First-principles data

DFT-PBEsol run on lanthanum sesquiselenide in R-3c finished: cell volume per atom = 32 Å^3/atom
r²SCAN+D3(BJ) run on Cu2SnGeP4 in I-4 finished: calculated bandgap energy = 0.0 eV
DFT (r2SCAN) run on Sn2Ge2Se3Te in Pm finished: calculated bandgap energy = 0.6 eV
PET-OMat-S (machine-learned potential) run on TaNbSi2C4 in P3m1 finished: cell volume per atom = 12 Å^3/atom
hybrid DFT (HSE06) run on gadolinium tantalate in P2/c finished: calculated bandgap energy = 5.7 eV
r²SCAN+D3(BJ)+SOC run on ZrSnS2Te2 in P3m1 finished: cell volume per atom = 27 Å^3/atom
MACE-MPA-0 (machine-learned potential) run on SrH2CaO2BrCl in Cm finished: K0 = 25 GPa
BLYP run on BaZn in P4/mmm, at the lattice parameters of BaMg finished: (ρλ)_ab = 20.02 10⁻¹⁶ Ω m², (ρλ)_c = 20.33 10⁻¹⁶ Ω m²
r²SCAN+SOC run on SrLaBiS in R3m finished: cell volume per atom = 32 Å^3/atom
MACE-MPA-0 (machine-learned potential) run on AlNb2Mo3 in Cmmm finished: cell volume per atom = 16 Å^3/atom
M11 run on CsK3Cl4 in Cmmm, +3% biaxial strain parallel to (010) finished: calculated bandgap energy = 10.4 eV
BEEF-vdW run on CaCu5-type SrPt5 finished: DOS near EF (about ±0.2 eV) = 0.665 states/eV per atom
SevenNet-0 (machine-learned potential) run on NbTa4 in I4/mmm finished: isotropic shear modulus μ (Hill approximation) = 10.67 GPa, VRH-averaged elastic modulus E = 31.42 GPa, elastic tensor component C11 = 224.9 GPa, elastic tensor component C12 = 178.1 GPa, elastic tensor component C13 = 178.3 GPa, elastic tensor component C33 = 226.1 GPa
MS2 run on CuIn5S4Se4 in P-42m (remark: doubtful: it includes the strain energy of another functional's geometry) finished: ΔHf = -0.5 eV per atom
hybrid DFT (HSE06) run on Zr3C2 in P-3m1 finished: lowest optical-branch frequency at the BZ center (negative for an imaginary mode) = 122.1 1/cm
hybrid DFT (HSE06) run on K3Sc3Se2STe3 in Cm, uniaxial strain ε = -0.8% along [100] finished: calculated bandgap energy = 1.6 eV
r²SCAN+SOC run on TaPd2 in Immm finished: DOS near EF (about ±0.2 eV) = 0.558 states/eV per atom, average electron speed at the Fermi level = 5.245 10⁵ m/s
DFT-PBEsol run on Ra2MgCaSe4 in P2/m (remark: doubtful) finished: effective mass of electrons = 0.41 mₑ
vdW-DF-cx run on RbZnAs in P63/mmc finished: lowest optical-branch frequency at the BZ center (negative for an imaginary mode) = 31.63 1/cm
mBJ run on K3BiTe4 in I-43m, on the lattice of K3SbTe4 (remark: doubtful: the gap is so narrow that the bands may be crossed or inverted) finished: calculated bandgap energy = 0.1 eV
hybrid DFT (HSE06) run on ScAgSSe in Cm, -1% biaxial strain parallel to (010) finished: calculated bandgap energy = 1.6 eV
r²SCAN-L run on LiSi2As3 in Imm2 finished: ΔHf = -0.2 eV per atom
AM05 run on RbAgSi2 in P4/mmm finished: calculated minimum vertical band gap = 0.863 eV
hybrid DFT (HSE06) run on HgZn3SeTe3 in Pmm2, sheared by +1.12% between the [100] and [010] axes finished: lowest optical-branch frequency at the BZ center (negative for an imaginary mode) = 30.79 1/cm
PET-OMat-S (machine-learned potential) run on Zr8LiPdAg2 in I4/mmm, +1.5% shear strain between [100] and [001] finished: lowest optical-branch frequency at the BZ center (negative for an imaginary mode) = 68.62 1/cm
DFT-PBEsol run on La6MoS12 in R-3 (remark: without LO-TO splitting) finished: highest-frequency Γ mode without LO–TO splitting = 367 1/cm
SOGGA run on Be2Zn3S2Se3 in R3m finished: harmonic average of the effective mass of holes over crystal directions = 0.346 mₑ
r²SCAN-L run on AgCu3Pt2 in P3m1 finished: cell volume per atom = 14 Å^3/atom
DFT (r2SCAN) run on KCuCl2 in R-3m, +2% biaxial strain in (0001), no Poisson relaxation (remark: without LO-TO splitting) finished: highest-frequency Γ mode without LO–TO splitting = 405 1/cm
TM run on GaAlPBi in Pmm2 finished: cell volume per atom = 25 Å^3/atom
hybrid DFT (HSE06) run on Rb2WOCl5 in I4mm (remark: without LO-TO splitting) finished: highest-frequency Γ mode without LO–TO splitting = 1003 1/cm
rMS-RPBEl run on Pt4Si3Ge5 in P-43m finished: ΔHf = -0.4 eV per atom